DFT results

MnLiCsTe2 [I-4m2]; LDA+U+SOC (remark: not the ground state); net moment: 1.0 μB/atom
Ni9WCr2 [P-3m1]; PBEsol+SOC; density of states within about 0.4 eV of the Fermi level: 0.983 states/eV per atom; largest spin moment on one atom: 2.625 μB; largest orbital moment on one atom, in size: 0.045 μB
Zr3WSi3Ge [Pm], using the WTi3Si3Ge cell parameters; HISS; density of states within about 0.2 eV of the Fermi level: 0.337 states/eV per atom
Bi4Sn2CdBe [I-4]; PET-OMAD-S (machine-learned potential); lowest optical phonon at the zone centre (negative if imaginary): 28.99 cm⁻¹
TiSi4TaC6 [P3m1], +1.2% isotropic strain within the (10-10) plane; DFT-PBEsol; volume: 12 Å³/atom
Al3Mg [I4/mmm], using the VAl3 cell parameters; HISS (remark: without LO-TO splitting); top optical phonon: 427 cm-1
Zn2CuAs [Fm-3m]; DFT-HSE06; volume: 16 Å³/atom
CaO2 (calcium peroxide) [C2/c]; PET-OMAD-S (machine-learned potential); shear modulus (Hill average): 44.40 GPa; Young's modulus (Hill average): 115.2 GPa; highest zone-centre vibration of the computed cell: 878.0 cm⁻¹; Poisson's ratio (Hill average): 0.297; longitudinal speed of sound in a polycrystal: 6.925 km/s; transverse speed of sound in a polycrystal: 3.720 km/s
CoIr2Ba [R3m]; DFT-r2SCAN; energy of formation: -0.2 eV/atom
NbRh2Al3 [P4/mmm]; DFT-HSE06 (remark: without LO-TO splitting); top optical phonon: 414 cm-1
PtNi3Si2 [P4mm]; MACE-MPA-0 (machine-learned potential); elastic constant C44: 30.48 GPa; Poisson's ratio (Hill average): 0.400; longitudinal speed of sound in a polycrystal: 5.027 km/s; transverse speed of sound in a polycrystal: 2.049 km/s; elastic Debye temperature: 299.8 K
Ga2AlB2P5 [Cm]; DFT-HSE06; calculated smallest direct gap: 1.149 eV
GaNiRuSi [Pmmm], using the RuNiGaAl cell parameters; DFT-r2SCAN; density of states within about 0.2 eV of the Fermi level: 0.596 states/eV per atom; mean Fermi velocity: 3.695 10⁵ m/s; largest spin moment on one atom: 0.000 μB; Drude plasma energy (mean over directions): 5.101 eV; resistivity times mean free path, ρλ (mean over directions): 9.177 10⁻¹⁶ Ω m²
In3Pd [Cmcm]; SG4 (remark: doubtful: it relaxed to a cell whose proportions differ from the given one's by over 8%); volume: 23 Å³/atom
LiFeZrSnO6 [R3]; DFT-r2SCAN (remark: not the ground state; doubtful); hole mass (harmonic mean over directions): 2.484 m_e
NbWS2Te2 [P3m1]; DFT (LDA); density of states within about 0.2 eV of the Fermi level: 0.625 states/eV per atom
delafossite copper indium oxide, under +3.6% shear between [0001] and [1-100]; DFT-PBEsol; lowest optical phonon at the zone centre (negative if imaginary): 124.2 cm⁻¹
WC-type NbN [P-6m2], +3.6% shear strain between [11-20] and [0001]; MACE-MPA-0 (machine-learned potential) (remark: without LO-TO splitting); top optical phonon: 560 cm-1
MgGeO3 [P21/m]; DFT (LDA); energy of formation: -2.4 eV/atom; vs experiment: MgGeO3 (phase not stated): formation enthalpy -1208.3 kJ/mol (298 K)
HfTi2SiO8 [Cmm2], at 3 GPa; DFT-r2SCAN; calculated smallest direct gap: 2.133 eV
Y3Ge2 [R-3m]; HSE06+D3(BJ) (remark: without LO-TO splitting); top optical phonon: 197 cm-1
Li5LuF8 [I-4m2]; DFT-PBEsol (remark: doubtful: two programs disagree under PBEsol); hole mass (harmonic mean over directions): 5.601 m_e
GaSr2BaO [P4/mmm]; SevenNet-0 (machine-learned potential) (remark: without LO-TO splitting); top optical phonon: 247 cm-1
ordered BaTa0.5Nb0.5O3 [Fm-3m]; DFT-r2SCAN; energy of formation: -3.2 eV/atom